Calculated properties

trigonal CoSi4 in P3121, #152 by r2SCAN => CIELAB lightness L* 79, redness (a*) 0.00, CIE 1976 b* coordinate -2, CIELAB chroma C* 2
CsK(BF4)2 in R-3m by r2SCAN => formation energy from the elements -3.26 eV/atom